Calculated properties

Cs2PO4 (space group P21/m) was studied in r2SCAN+rVV10 shifted to the HSE06 gap, where its refractive index at long wavelengths equals 1.78, its electronic permittivity equals 3.16, its refractive index at 589 nm equals 1.60, its birefringence at long wavelengths equals 0.256, its birefringence at 589 nm equals 0.164 and its onset of direct absorption at 1 per μm equals 1.30 eV.
Within r2SCAN shifted to the HSE06 gap, La2ScInO6 (space group P21/c, No. 14) is found to have a refractive index at long wavelengths of 2.03, an electronic permittivity of 4.11, a refractive index at 589 nm of 2.06, a birefringence at long wavelengths of 0.033, a birefringence at 589 nm of 0.035 and a Abbe number of 41.
CsK2Au3Bi2 (space group R-3m) was studied in r2SCAN shifted to the HSE06 gap + SOC, where its refractive index at long wavelengths equals 3.37, its electronic permittivity equals 11.4, its refractive index at 589 nm equals 4.17, its birefringence at long wavelengths equals 0.017, its birefringence at 589 nm equals 0.274 and its onset of direct absorption at 1 per μm equals 1.07 eV.
NaLaBe2H8 (space group P-3, No. 147) was studied in r2SCAN shifted to the HSE06 gap, where its refractive index at long wavelengths equals 1.87, its electronic permittivity equals 3.48, its refractive index at 589 nm equals 1.93, its birefringence at long wavelengths equals 0.035, its birefringence at 589 nm equals 0.050 and its Abbe number equals 20.
Within r2SCAN+rVV10 shifted to the HSE06 gap, CsBaSb (space group P63/mmc) is found to have a refractive index at long wavelengths of 2.89, an electronic permittivity of 8.37, a refractive index at 589 nm of 3.75, a birefringence at long wavelengths of 0.054, a birefringence at 589 nm of 0.039 and an onset of direct absorption at 1 per μm of 1.30 eV.
double perovskite Sr2CuWO6 was studied in r2SCAN shifted to the HSE06 gap, where its refractive index at long wavelengths equals 2.10, its electronic permittivity equals 4.39, its refractive index at 589 nm equals 2.15, its birefringence at long wavelengths equals 0.159, its birefringence at 589 nm equals 0.197 and its Abbe number equals 25.
CaBi2GaO6 (space group R3, No. 146) was studied in r2SCAN shifted to the HSE06 gap, where its refractive index at long wavelengths equals 2.43, its electronic permittivity equals 5.90, its refractive index at 589 nm equals 2.46, its birefringence at long wavelengths equals 0.098, its birefringence at 589 nm equals 0.335 and its onset of direct absorption at 1 per μm equals 1.38 eV.
Within r2SCAN+rVV10 shifted to the HSE06 gap, RbMnAs (space group P4/nmm, No. 129) is found to have a refractive index at long wavelengths of 2.72, an electronic permittivity of 7.37, a refractive index at 589 nm of 3.29, a birefringence at long wavelengths of 0.218, a birefringence at 589 nm of 0.391 and an onset of direct absorption at 1 per μm of 1.78 eV.
LiCaVO4 (space group Cmcm, No. 63) was studied in r2SCAN shifted to the HSE06 gap, where its refractive index at long wavelengths equals 1.88, its electronic permittivity equals 3.55, its refractive index at 589 nm equals 1.93, its birefringence at long wavelengths equals 0.067, its birefringence at 589 nm equals 0.072 and its Abbe number equals 31.
Sr2CaWN4 (space group Pmn21) was studied in r2SCAN shifted to the HSE06 gap, where its refractive index at long wavelengths equals 2.20, its electronic permittivity equals 4.84, its refractive index at 589 nm equals 2.30, its birefringence at long wavelengths equals 0.026, its birefringence at 589 nm equals 0.035 and its Abbe number equals 17.
K2YNpSe4 (space group P2/m, No. 10) was studied in r2SCAN+rVV10 shifted to the HSE06 gap, where its refractive index at long wavelengths equals 2.33, its electronic permittivity equals 5.45, its refractive index at 589 nm equals 2.59, its birefringence at long wavelengths equals 0.301, its birefringence at 589 nm equals 0.470 and its onset of direct absorption at 1 per μm equals 1.61 eV.
Ca2YPaSb4 (space group P2/m, No. 10) was studied in r2SCAN+rVV10 shifted to the HSE06 gap, where its refractive index at long wavelengths equals 4.05, its electronic permittivity equals 16.4, its refractive index at 589 nm equals 3.38, its birefringence at long wavelengths equals 0.321, its birefringence at 589 nm equals 0.278 and its onset of direct absorption at 1 per μm equals 0.66 eV.
Within r2SCAN+U shifted to the HSE06 gap, Ba2YMoO6 (space group P21/c, No. 14) is found to have a refractive index at long wavelengths of 2.25, an electronic permittivity of 5.07, a refractive index at 589 nm of 1.71, a birefringence at long wavelengths of 0.033, a birefringence at 589 nm of 0.502 and an onset of direct absorption at 1 per μm of 1.76 eV.
Within r2SCAN+U shifted to the HSE06 gap, Fe2WO6 (space group Pnnm, No. 58) is found to have a refractive index at long wavelengths of 2.34, an electronic permittivity of 5.48, a refractive index at 589 nm of 2.48, a birefringence at long wavelengths of 0.187, a birefringence at 589 nm of 0.207 and a Abbe number of 13.
Within r2SCAN+rVV10 shifted to the HSE06 gap, KNa2BS3 (space group Pmmn, No. 59) is found to have a refractive index at long wavelengths of 1.85, an electronic permittivity of 3.44, a refractive index at 589 nm of 1.91, a birefringence at long wavelengths of 0.208, a birefringence at 589 nm of 0.244 and a Abbe number of 20.
Within r2SCAN+rVV10 shifted to the HSE06 gap, C20H18Br4Cl2I2N2O2 (space group P-1, No. 2) is found to have a refractive index at long wavelengths of 1.99, an electronic permittivity of 3.97, a birefringence at long wavelengths of 0.396, a birefringence at 589 nm of 1.910, an onset of direct absorption at 1 per μm of 1.75 eV and a calculated onset above band gap of 0.02 eV.
KTlBa2F8 (space group P2/m) was studied in r2SCAN shifted to the HSE06 gap, where its refractive index at long wavelengths equals 1.53, its electronic permittivity equals 2.33, its refractive index at 589 nm equals 1.54, its birefringence at long wavelengths equals 0.030, its birefringence at 589 nm equals 0.031 and its Abbe number equals 56.
Within r2SCAN shifted to the HSE06 gap + SOC, Cd2PAt (space group I-42d, No. 122) is found to have a refractive index at long wavelengths of 2.70, an electronic permittivity of 7.29, a refractive index at 589 nm of 2.98, a birefringence at long wavelengths of 0.048, a birefringence at 589 nm of 0.021 and an onset of direct absorption at 1 per μm of 1.24 eV.
C9H8N2S (space group P43, No. 78) was studied in r2SCAN+rVV10 shifted to the HSE06 gap, where its refractive index at long wavelengths equals 1.90, its electronic permittivity equals 3.63, its refractive index at 589 nm equals 1.99, its birefringence at long wavelengths equals 0.051, its birefringence at 589 nm equals 0.048 and its Abbe number equals 13.
Tl3Er2SbS6 (space group C2/m, No. 12) was studied in r2SCAN+rVV10 shifted to the HSE06 gap, where its refractive index at long wavelengths equals 3.00, its electronic permittivity equals 8.98, its refractive index at 589 nm equals 3.58, its birefringence at long wavelengths equals 0.039, its birefringence at 589 nm equals 0.102 and its onset of direct absorption at 1 per μm equals 1.80 eV.
Within r2SCAN+rVV10 shifted to the HSE06 gap, Cs6Br2Cl3F (space group C2/m, No. 12) is found to have a refractive index at long wavelengths of 1.60, an electronic permittivity of 2.54, a refractive index at 589 nm of 1.61, a birefringence at long wavelengths of 0.005, a birefringence at 589 nm of 0.005 and a Abbe number of 45.
Cs6H5Br (space group C2/m) was studied in r2SCAN+rVV10 shifted to the HSE06 gap, where its refractive index at long wavelengths equals 1.68, its electronic permittivity equals 2.81, its refractive index at 589 nm equals 1.72, its birefringence at long wavelengths equals 0.002, its birefringence at 589 nm equals 0.003 and its Abbe number equals 18.
Within r2SCAN+U shifted to the HSE06 gap, KCe2Cl4F3 (space group Cmmm, No. 65) is found to have a refractive index at long wavelengths of 1.56, an electronic permittivity of 2.45, a refractive index at 589 nm of 1.58, a birefringence at long wavelengths of 0.098, a birefringence at 589 nm of 0.104 and a Abbe number of 63.
RaTc2O8 (space group C2/m) was studied in r2SCAN shifted to the HSE06 gap, where its refractive index at long wavelengths equals 2.01, its electronic permittivity equals 4.03, its refractive index at 589 nm equals 2.07, its birefringence at long wavelengths equals 0.047, its birefringence at 589 nm equals 0.053 and its Abbe number equals 22.
Ra3Bi2O6 (space group I4/mmm) was studied in r2SCAN shifted to the HSE06 gap + SOC, where its refractive index at long wavelengths equals 2.43, its electronic permittivity equals 5.88, its refractive index at 589 nm equals 2.58, its birefringence at long wavelengths equals 0.266, its birefringence at 589 nm equals 0.296 and its onset of direct absorption at 1 per μm equals 1.48 eV.
RbAg2PO4 (space group I-42m, No. 121) was studied in r2SCAN shifted to the HSE06 gap, where its refractive index at long wavelengths equals 1.79, its electronic permittivity equals 3.20, its refractive index at 589 nm equals 1.82, its birefringence at long wavelengths equals 0.010, its birefringence at 589 nm equals 0.013 and its Abbe number equals 39.
Within r2SCAN+rVV10 shifted to the HSE06 gap, C4H7CdIN2OS2 (space group P21/c) is found to have a refractive index at long wavelengths of 1.88, an electronic permittivity of 3.53, a refractive index at 589 nm of 1.93, a birefringence at long wavelengths of 0.200, a birefringence at 589 nm of 0.220 and a Abbe number of 23.
Within r2SCAN shifted to the HSE06 gap, Ba2(O2)F2 (space group P21/c) is found to have a refractive index at long wavelengths of 1.66, an electronic permittivity of 2.74, a refractive index at 589 nm of 1.67, a birefringence at long wavelengths of 0.066, a birefringence at 589 nm of 0.072 and a Abbe number of 52.
Li2Np2VS6 (space group C2/m, No. 12) was studied in r2SCAN shifted to the HSE06 gap, where its refractive index at long wavelengths equals 2.72, its electronic permittivity equals 7.40, its refractive index at 589 nm equals 3.44, its birefringence at long wavelengths equals 0.579, its birefringence at 589 nm equals 1.591 and its onset of direct absorption at 1 per μm equals 1.43 eV.
Within r2SCAN shifted to the HSE06 gap, BaSrYNbO6 (space group F-43m, No. 216) is found to have a refractive index at long wavelengths of 2.02, an electronic permittivity of 4.10, a refractive index at 589 nm of 2.07, a Abbe number of 31, an onset of direct absorption at 1 per μm of 4.81 eV and a calculated onset above band gap of 0.30 eV.
Li3YSc2Se6 (space group C2/m, No. 12) was studied in r2SCAN shifted to the HSE06 gap, where its refractive index at long wavelengths equals 2.56, its electronic permittivity equals 6.53, its refractive index at 589 nm equals 2.78, its birefringence at long wavelengths equals 0.147, its birefringence at 589 nm equals 0.225 and its onset of direct absorption at 1 per μm equals 3.05 eV.
Within r2SCAN+rVV10 shifted to the HSE06 gap, ZnIn3AsTe4 (space group P1, No. 1) is found to have a refractive index at long wavelengths of 3.03, an electronic permittivity of 9.16, a refractive index at 589 nm of 3.59, a birefringence at long wavelengths of 0.045, a birefringence at 589 nm of 0.083 and an onset of direct absorption at 1 per μm of 1.53 eV.